mBEEF predicts that a (100)-oriented surface of BaZn₂AsSb (space group P4/nmm, tetragonal) (9.7 Å thick) (remark: doubtful) has a DOS within ~0.2 eV of EF of 0.303 states/eV per atom.

DFT-r2SCAN gives ZrVGe (space group I4/mmm) a DOS within ~0.4 eV of EF of 0.561 states/eV per atom.

MS1 predicts that a neutral Au-on-Ge antisite in Ca3AuIn3Ge2 (space group P31m) (27-atom cell, from the pure elements) (remark: doubtful: it includes the strain energy of another functional's geometry) has an E_f of -0.48 eV.

N12-SX gives a carbon-for-silicon substitution (CSi) in C40 MoSi₂ (on 1 of 18 sublattice sites) a theoretical largest eigenvalue gap in the neighborhood of the Fermi level of 0.378 eV and a theoretical electronic gap between occupied and empty levels of 0.378 eV.

DFT-HSE06 predicts that ZrHgS₂ (space group C2/c, monoclinic) has a theoretical energy band gap of 0.00 eV.

DFT-PBEsol predicts that a germanium-for-copper substitution (GeCu) (site 2 of 2) in enargite-type Cu₃SbS₄ (on 1 of 12 sublattice sites) has a DOS within ~0.4 eV of EF of 0.462 states/eV per atom.

MACE-MPA-0+D3(BJ) (machine-learned potential) predicts that neutral oxygen at an interstitial site (Oᵢ) in BiSbSe₃ (space group Pmn2₁, orthorhombic) (supercell size: 40 atoms, reference: pure elements) has an E_f of -0.85 eV.

DFT-r2SCAN predicts that an aluminum-for-titanium substitution (AlTi) in Ti₃Se₄ (space group P6₃/m, hexagonal) (on 1 of 12 sublattice sites) has a unit-cell edge length a of 9.868 Å, a length of lattice vector c of 3.618 Å, an average distance from the dopant site to its 6 nearest neighbors of 2.576 Å and a relative change in volume per atom of 0.617 %.

BEEF-vdW predicts that a neutral indium vacancy defect (VIn) (site 1 of 7) in In₇PAs₄Sb₂ (space group R3m, rhombohedral) (42-atom supercell) has a cell spin magnetic moment of 1.028 μ_B and a largest on-site spin moment of 0.192 μ_B.

WC gives a (100)-oriented surface of Ba₄LaO₅ (space group I4, tetragonal) (12.8 Å thick) a DOS within ~0.2 eV of EF of 0.315 states/eV per atom.

DFT-PBEsol predicts that NbAlC (space group P4/nmm, tetragonal) (remark: without LO-TO splitting) has a maximum zone-center phonon frequency (no LO-TO splitting) of 611 cm^-1.

HSE06+D3(BJ) predicts that an ultrathin sheet of TeAsCl (space group P6₃mc, hexagonal) (thickness of 2 layers) (remark: doubtful) has an ionization potential of 7.54 eV.